DFT results

[r2SCAN ΔSCF on r2SCAN+rVV10 geometries] clean monoclinic HfO₂(001) surface, C atom (bonded to 3 H and Al; C-Al 1.98 Å) of intact adsorbed AlMe3, θ = 0.95 nm⁻² (remark: not checked against measurements; the surface is metastable, as it has a lower form; at best metastable, as a reacted form is lower): ΔBE(C 1s) vs. C bonded to 3 H and Al in AlMe3(g) = -0.91 eV, C 1s XPS binding energy shift due to initial-state effects, relative to C attached to 3 H and Al in trimethylaluminum (TMA) vapor = 0.32 eV, relaxation part of the C 1s core-level binding-energy shift relative to C with 3 H and Al neighbors in isolated gas-phase trimethylaluminum = -1.23 eV
[PBEsol ΔSCF on r2SCAN+rVV10 geometries] α-cristobalite SiO₂(101) slab with single (Q3) silanols at a coverage of 4.9 nm⁻², C atom (in C10H25HfN2O; bonded to 3 H and N; C-N 1.44 Å) of the adsorbed product of the step O-Hf(NEtMe)3* + tBuOH → O-Hf(NEtMe)2(OtBu)* + HNEtMe (earlier: Hf(NEtMe)4 binds at O-H and loses NEtMe as HNEtMe), θ = 0.61 nm⁻² (remark: not checked against measurements; the product may have lower forms): C 1s binding-energy shift relative to gas-phase Hf(NEtMe)4 (C bonded to 3 H and N), averaged over 4 atoms of this kind = -0.18 eV
[PBEsol ΔSCF on r2SCAN+rVV10 geometries] (2×2)-O/Ru(0001) (0.25 ML, hcp hollow), C atom (bonded to 3 H and N) of intact adsorbed HNEtMe, θ = 0.99 nm⁻² (remark: not checked against measurements): core-level C 1s binding-energy shift (relative to C bonded to 3 H and N in gaseous HNEtMe, after adding the adsorbate-free surface's work function) = -0.67 eV